Calculations on Ba2PdPaO6 in #123 with DFT-r2SCAN yield a density of states at the Fermi level with spin-orbit coupling of 0.08 per eV per atom.
Calculations on Cu2AlGeTe4 in #121 with r²SCAN+rVV10 yield a mean atoms-in-molecules (AIM) charge on Cu of 0.21 e, a mean atoms-in-molecules (AIM) charge on Al of 1.96 e, a mean atoms-in-molecules (AIM) charge on Ge of 0.42 e and a mean atoms-in-molecules (AIM) charge on Te of -0.70 e.
With r²SCAN+rVV10, we obtain for Ba2La4Sb3N2 in I4/mmm an average interband contribution to Im(ε) in the 800–2500 nm range of 3.3.
Calculations on GdBrF2 in #166 with r²SCAN+rVV10 yield a n(Gd 5d) per atom summed over filled states of 1.1, an occupied Gd 5d band centre relative to the VBM of -3.70 eV, a n(Gd 4f) per atom summed over filled states of 7.1, an occupied Gd 4f band centre relative to the VBM of -3.44 eV, a n(Br 4p) per atom summed over filled states of 5.4 and an occupied Br 4p band centre relative to the VBM of -0.89 eV.
Calculations on TiCoPtIn in #216 with DFT-r2SCAN yield an unsigned on-site spin magnetic moment (Co, w/ SOC) of 1.76 μB, an unsigned on-site spin magnetic moment (Pt, w/ SOC) of 0.16 μB and a net spin magnetic moment including spin–orbit interaction of 1.97 μB per formula unit.
Calculations on MgRuPtGa in #47 with DFT-r2SCAN yield a mean Bader atomic volume of magnesium of 4.8 Å^3, a mean Bader atomic volume of ruthenium of 19.1 Å^3, a mean Bader atomic volume of platinum of 21.7 Å^3 and a mean Bader atomic volume of gallium of 12.0 Å^3.
With DFT-r2SCAN, we obtain for PbMgPuO6 in #163 a minimum plutonium–oxygen bond distance d_min of 2.00 Å, a minimum magnesium–oxygen bond distance d_min of 2.09 Å and a minimum lead–oxygen bond distance d_min of 2.33 Å.
Calculations on Sr2LaRh4Sn3 in #115 with DFT-r2SCAN yield a CIE L* of 75, a CIE a* of -4, a b* coordinate in CIELAB colour space of 0.00 and a CIELAB chroma C* of 4.
With DFT-r2SCAN, we obtain for HgZnS2 in #26 a rate of change of the band gap with pressure of 33.4 meV/GPa, a calculated volume deformation potential of the band gap aV of -2.24 eV, a calculated derivative of the smallest direct gap with respect to ln V of -2.24 eV and a bulk modulus under hydrostatic loading of 66.9 GPa.
Calculations on LaAuBi in #194 with r²SCAN+rVV10 yield a volume per atom of 28.1 Å³/atom.
With DFT-HSE06, we obtain for CrTaF6 in #225 a calculated Eg (direct) of 0.90 eV.
With DFT-r2SCAN, we obtain for Ba2Ca2Mg15 in #166 a real part of the relative permittivity at 633 nm of -18 and an imaginary part of the relative permittivity at 633 nm of 11.
With r²SCAN+rVV10, we obtain for Tl2TiBr5Cl in #107 a mh* (ab plane) of 1.4 m_0 and a hole effective mass along c of 0.93 m_0.
With DFT-r2SCAN, we obtain for Y3AuGa12 in #123 an E_f of -0.37 eV/atom.
With r²SCAN+rVV10 shifted to the HSE06 gap, we obtain for BaTe2F10 in C2/c an index of refraction at 589 nm along a principal axis tilted 8° from a of 1.61, a refractive index at 589 nm for light polarized along b of 1.67 and a 589 nm index of refraction with vibration direction nearly normal to (001) of 1.70.
With r²SCAN shifted to the HSE06 gap, we obtain for Ca2RhSnO6 in #14 a refractive index in the long-wavelength limit of 2.59, an electronic dielectric constant of 6.73, a refractive index at a wavelength of 589 nm of 2.03, a long-wavelength Δn of 0.253, an optical birefringence at 589 nm of 1.989 and a direct absorption edge (α = 1 μm⁻¹) of 1.77 eV.